Simulation summary

With B3LYP-D4/C-PCM with no outer waters, we obtain for [Sb(C6H4O2)(OH)4]⁻ in aqueous solution (octahedral, singlet, ligand bound by 2 phenolic O; ligand, in any protonation state: catecholate) a Sb–O(phenolic) bond length of 2.057 Å, a minimum Sb–OH bond distance of 1.999 Å and a maximum Sb–OH bond distance of 2.011 Å.